Calculated properties

zincblende Al0.67Sc0.33N with 12.5% Ge and 4.17% charge-compensating vacancies on the cation sublattice, unstressed, disorder represented by a single Al24Sc16Ge6N48 quasirandom cell; r2SCAN+rVV10 (remark: the same calculation in HSE06 missed its lab check); calculated E_g (counting any defect levels): 2.2 eV
amorphous La2Si2O7, reaction La-O + H2O → La-OH + H-O of one molecule with one La-O bond, at one 2.64 Å bond picked as typical, with the attacked La bonded to 8 O, and the leaving O to 1 Si and 3 La at angles of 94°, 98° and 113° to the bond; r2SCAN+rVV10 (remark: a learned potential made the glass; other bonds change too; the attacked bond doesn't fully break); zero-point energy correction to the reaction energy (relative to the free gas and the empty glass): 0.07 eV
surface-bound CHC on PtSi (011) in the b < a < c axis setting, Si-terminated; r2SCAN+rVV10//rev-vdW-DF2 (remark: the same calculation in rev-vdW-DF2 missed its lab check); energy of formation from CH4(g) and H2(g): 3.74 eV
ligand redistribution IrH(CO)4(g) + SiH2Cl2(g) → IrCl(CO)4(g) + SiH3Cl(g); PW6B95-D3(BJ)//ωB97X-D3(BJ) (remark: not checked against measurements); 298 K reaction enthalpy: 96.3 kJ/mol
hydroxylated (-111) surface of monoclinic HfO2 with 2.3 terminal and 2.3 bridging OH groups per nm², adsorbed product of the step O-H* + HfCp2Cl2 → O-Hf(C5H5)2Cl* + HCl, areal coverage of 0.76 per square nanometer; r2SCAN on r2SCAN+rVV10 geometries (remark: the product may have lower forms); adsorbate-induced VL shift vs. the surface before adsorption: -0.73 eV
aqueous hydrolysis of the germanium model compound Ge(GeH3)2(OH)-GeH3 at the Ge-Ge bond, in neat water with 3 additional explicit waters, direct route without adduct formation; ωB97M-V/C-PCM//B3LYP-D4 (remark: this method missed its lab check; no saddle was found, so a constrained structure stands in for it); relative Gibbs free energy of TS1 (Ge-O bond making, Ge-Ge bond breaking, 25 °C, separated reactants = 0): 156.5 kJ/mol
gaseous FeI(CO)3⁻, triplet, anion of: tricarbonyliodoiron; B2GP-PLYP-D3(BJ)//ωB97X-D3(BJ) (remark: the singlet is spin-contaminated, so the true gap is probably about twice this; a ground state's spin is unsure; spin-contaminated); S–T gap E_singlet − E_triplet (without ZPVE): -0.92 eV
sapphire (Al2O3), Ca atom occupying an Al lattice site, N↑ − N↓ equivalent to 1 μB at q = 0 and 0 μB at q = -1; DD-r2SCAN (remark: such values missed their lab check); emission FWHM at 0 K for electron capture in charge state 0: 0.91 eV